Crystal, Space group, System, Method, Remark, Calculated energy gap between occupied and unoccupied states [eV]
MgTiNb2O8, C2, "neutral Nb-site vacancy (V_Nb) (4-fold site), 24 atoms/cell", DD-r²SCANH, doubtful: the result may have an error that comes from the set-up or the analysis, 0.000